DFT results

When WTeSe on PtSSe is calculated with r²SCAN+rVV10 with HSE06 band edges, the CBM of WTeSe relative to PtSSe is -0.008 eV.
When PtTeS on PtTeSe is calculated with r²SCAN+rVV10 with HSE06 band edges, the CBM of PtTeS relative to PtTeSe is -0.571 eV.
When a GaSe/SnS2 heterobilayer is calculated with r²SCAN+rVV10 with HSE06 band edges, the CBM of GaSe relative to SnS2 is 1.544 eV.
When a SnSe/GaSe heterobilayer is calculated with r²SCAN+rVV10 with HSE06 band edges, the CBM of SnSe relative to GaSe is 0.188 eV.
When a WSeTe/MgAl2Se4 heterobilayer is calculated with r²SCAN+rVV10 with HSE06 band edges, the CBM of WSeTe relative to MgAl2Se4 is 0.100 eV.
When MoSeS on MoTe2 is calculated with r²SCAN+rVV10 with HSE06 band edges, the CBM of MoSeS relative to MoTe2 is -0.571 eV.
When an InSe/MoSeTe heterobilayer is calculated with r²SCAN+rVV10 with HSE06 band edges, the CBM of InSe relative to MoSeTe is -0.618 eV.
When a MoTe2/SnSe2 heterobilayer is calculated with r²SCAN+rVV10 with HSE06 band edges (remark: unreliable, as it has next to no gap), the CBM of MoTe2 relative to SnSe2 is 1.147 eV.
We ran r²SCAN+rVV10 with HSE06 band edges on a GeSe/SnSb2Te4 heterobilayer and found that its CBM of GeSe relative to SnSb2Te4 is 1.225 eV.
When a GaGeTe/PtSeTe heterobilayer is calculated with r²SCAN+rVV10 with HSE06 band edges, the CBM of GaGeTe relative to PtSeTe is -0.079 eV.
We ran r²SCAN+rVV10 with HSE06 band edges on a BiOI/GaGeTe heterobilayer and found that its CBM of BiOI relative to GaGeTe is -1.157 eV.
When a WTe2/TiNBr heterobilayer is calculated with r²SCAN+rVV10 with HSE06 band edges (remark: unreliable, as it has next to no gap), the CBM of WTe2 relative to TiNBr is 0.574 eV.
We ran r²SCAN+rVV10 with HSE06 band edges on a WS2/Sb2Te3 heterobilayer and found that its CBM of WS2 relative to Sb2Te3 is 0.677 eV.
When a MoSTe/PtSe2 heterobilayer is calculated with r²SCAN+rVV10 with HSE06 band edges, the CBM of MoSTe relative to PtSe2 is 0.655 eV.
We ran r²SCAN+rVV10 with HSE06 band edges on Mo0.25W0.75S2 on HfSSe and found that its CBM of Mo0.25W0.75S2 relative to HfSSe is 0.859 eV.
We ran r²SCAN+rVV10 with HSE06 band edges on Cu2WS4 on phosphorene and found that its CBM of Cu2WS4 relative to phosphorene is -0.016 eV.